Task: estimate the RPBE on r²SCAN geometries result for Be solute in TaN (P-6m2, no. 187) (rich limits from the elemental reference phases or the onset of spontaneous vacancy formation, neglecting secondary compound phases) (remark: the same calculation in r2SCAN missed its lab check; may not be converged with the cell's size; this route is in doubt).
Answer: equilibrium activation energy Q for diffusion via N vacancies in the Ta-rich limit, measured from its lowest-energy site 5.40 eV and equilibrium activation energy for diffusion by the N vacancy mechanism, relative to its most stable site (N-rich limit) 11.06 eV

Q: What does ωB97X-D3(BJ) give for the gas-phase protolysis Pt(CH3)3Cp + HBr → Pt(CH3)2CpBr + CH4?
A: The entropy change of the reaction at 298 K and 1 bar is -20.5 J/(mol K) and the zero-point energy correction to the reaction enthalpy is 8.6 kJ/mol.

Task: estimate the PBEsol ΔSCF on r²SCAN+rVV10 geometries result for a surface Hf atom (bonded to 5 O; 3.1 Å below the adsorbate-free surface's top heavy atom) beside reacted SiH2 (turned into H3OSi (with OH from the slab, on O)) on amorphous HfO2 with 6.7 OH per nm² (coverage 0.84 per nm²) (remark: its lab check passed, but had no case like this; one small patch, and a learned potential made the glass; other products may be lower; less sure, as electrons probably drifted into a level that the hole pulls down; less sure for a transition metal in a compound).
Answer: XPS chemical shift of Hf 4f7/2 from the substrate component -0.14 eV

Q: What does ωB97M-V/SMD//B3LYP-D4 give for the breaking of the In-P bond in a cluster model of InP, In(OH)2(H2O)-PH2, on reaction with HBr in the aqueous phase (3 extra explicit H2O, [preassociated etchant] = 1 M, via initial coordination of the entering group to the metal) (remark: this method missed its lab check; in ωB97M-V/SMD it lies below a neighboring minimum, so is no barrier from that side; includes the metal's uptake of water; the metal may hold too few waters)?
A: The ΔG(separated reactants → In-P cleavage TS3) at 25 °C is -36.9 kJ/mol.

Task: estimate the r²SCAN+rVV10//rev-vdW-DF2 result for the reaction Rh(CH2CHCH2)(CO)2* → Rh(CH2CHCH)(CO)2* + H* on Si-terminated MnP-type RhSi(011) (axes b < a < c) precovered with 3.8 CH2CHCH2 per nm² (slab area 1.58 × 10⁻¹⁴ cm² per cell) (remark: the same calculation in rev-vdW-DF2 missed its lab check on clean surfaces' barriers; the layer has a lower arrangement that the search missed; the barrier may be far too high, as the path may not begin at the reactant's lowest pose; the barrier may be too low, as DFT didn't follow the whole path; any barrier to entering the layer is left out).
Answer: transition-state energy referenced to the vapour-phase reactant -0.69 eV

Q: What does r²SCAN ΔSCF give for an In atom (with a share of the trapped electrons; neighbours O at 2.21, 2.25, 2.30, 2.31 and 2.32 Å; nearest metal Ga at 2.75 Å; 1.69 Å from the defect) at an O vacancy with one H 2.3 Å away (charge -1; as H on metal; the missing O was bonded to 1 In, 2 Ga and 1 Zn; the metals nearest to the vacant site are Ga at 1.6 Å, In at 1.7 Å, Ga at 2.5 Å, Zn at 2.6 Å and In at 3.7 Å) in amorphous InGaZnO_x (In/Ga/Zn molar ratio 1/2/1) (remark: not checked against measurements; a learned potential made the glass; metals trap two of the electrons, and in HSE06 such forms are almost never as stable as charge +1; without the cell's charged background, about 0.2 eV higher per unit of positive charge)?
A: The In 3d BE shift vs. mean In BE of the defect-free film is -0.41 eV.

Q: What does r2SCAN give for Mo on Ge's site in rutile GeO2 (P42/mnm) (net spin 0 μB at charge +2 and 1 μB at charge +1)?
A: The mass-weighted displacement ΔQ between charge states +2 and +1 is 1.95 amu^½ Å and the largest shift in atomic position between the relaxed +2 and +1 charge states is 0.12 Å.

Task: estimate the rev-vdW-DF2//r²SCAN+rVV10 result for the reaction Ru(EtCp)2 → C14H17Ru* + H* (dissociative adsorption) on pristine Ir(111) surface (slab model with a 1.02 nm² lateral cell) (remark: not checked against measurements).
Answer: ΔE_ads before reaction (negative if bound) -1.03 eV

Q: What does r²SCAN on HSE06 geometries give for Zr on Al's site next to interstitial H in alpha-Al2O3 (R-3c) (charge +1, spin 1/2, about C1 symmetry, nucleus: H with 1 O at 1.59 Å and 1 Zr at 1.93 Å, part of the defect and with the most spin) (remark: this charge is never the stable one)?
A: The isotropic component of the ¹H hyperfine tensor is 1055 MHz, the ¹H anisotropic hyperfine constant b (A∥ = a + 2b) is 12.7 MHz and the Voronoi atomic spin population ρ is 0.526 electrons.

Q: What does HSE06 (relaxed in HSE06) + transition-state theory with r²SCAN prefactors give for O-site vacancy in a low-density amorphous InGaZnO4 model (4.75 g/cm³) (N = 168 atoms, sample 8) (remark: a learned potential made the glass; not checked against measurements; corrected for the glass's own relaxation; a lower path may be missing)?
A: The log10 D (cm²/s) at 100 °C, q = +2 is -20.8, the log10 D (cm²/s) at 200 °C, q = +2 is -16.9, the log10 D (cm²/s) at 300 °C, q = +2 is -14.4 and the log10 D (cm²/s) at 400 °C, q = +2 is -12.7.

Task: estimate the ωB97M-V/SMD//B3LYP-D4 result for the aqueous cleavage of the Si-C bond of SiF3-CH2CH2SiH3 (a cluster model of SiC or SiCO) by acid hydrolysis with H3O⁺ (3 further explicit waters, etchant at 1 mol/L, associative path) (remark: this method missed its lab check; probably too high, as the hydronium must stay beside the bond).
Answer: electronic part (gas phase) of the Gibbs activation barrier at 25 °C 187.2 kJ/mol, ΔΔG‡_solv (continuum model, 25 °C) -71.5 kJ/mol, zero-point component ΔE_ZPE of the Gibbs activation energy at 25 °C 4.5 kJ/mol, ΔH‡_thermal (25 °C, excl. ZPE) -7.0 kJ/mol and contribution of the entropy of activation to ΔG‡ at 25 °C (−TΔS‡) 68.8 kJ/mol

Q: What does r2SCAN give for an In atom (bonded to 5 O; 2.89 Å from the defect) at an O vacancy holding one H (charge +1; as H on metal; the missing O was bonded to 3 In and 1 Zn; nearest metals In at 2.3 Å, In at 2.4 Å, In at 2.4 Å, Zn at 2.7 Å and In at 2.9 Å) in amorphous In-Zn-O with In:Zn = 2:1 (remark: not checked against measurements; a learned potential made the glass; the structure isn't a minimum in HSE06; includes a lasting rearrangement of the glass; without the cell's charged background, about 0.2 eV higher per unit of positive charge; with the core hole its sign may differ)?
A: The In 1s BE shift (initial state only) vs. mean In BE of the defect-free film is 0.09 eV and the change in the atom's initial-state In 1s binding energy on introducing the defect is -0.28 eV.

Q: What does r2SCAN give for La on In's site in wurtzite InN (P63mc) (neutral)?
A: The La–N interatomic distance (3 closest N neighbours) is 2.35 Å, the k_stretch(La–N) for the 3 nearest N atoms is 6.2 eV/Å², the La–N distance (4th nearest N atom) is 2.38 Å and the bond-stretching force constant k between La and its 4th closest N atom is 5.4 eV/Å².

Q: What does TASK on r²SCAN geometries give for BP (F-43m) with Ge on 3.12% of the B sites (1.3×10²¹ cm⁻³) (periodic array of neutral dopants, at the undoped r2SCAN lattice, no spin-orbit coupling) (remark: not checked against measurements)?
A: The Fermi level relative to the conduction band minimum in the rigid-band model of the undoped host with the same number of electrons is 0.318 eV and the rigid-band density of states at the Fermi level of the undoped host at the same electron concentration is 6.4e+21 per eV per cm³.

Q: What does r²SCAN+rVV10 give for the band of the Si-O stretch of OH bonded to Si (mixed with the motion of the slab's own bonds; the higher in wavenumber of 2 such; 3 modes per cell) at the reacting site after the step O-MoCl4* + BEt3 → O-MoEtCl3* + BEt2Cl (earlier: MoCl5 binds at O-H and loses Cl as HCl) on α-cristobalite SiO2(101) surface with 4.9 single silanol groups per nm² (computational cell 1.6 nm² in area) (remark: not checked against measurements; the product may have lower forms)?
A: The IIR per cell (E ⊥ surface) is 16 km/mol.

Q: What does HSE06 (partly with r²SCAN force constants) + T-matrix give for Cl substituting for N (ClN) in wurtzite AlN (charge q = 0, with off-site relaxation of Cl) (remark: not checked against measurements; the change in the bonds probably reaches beyond the atoms calculated)?
A: The minimum resonant phonon-scattering frequency, sharp or broad, from the phase shifts δ(ω) is 3.1 THz.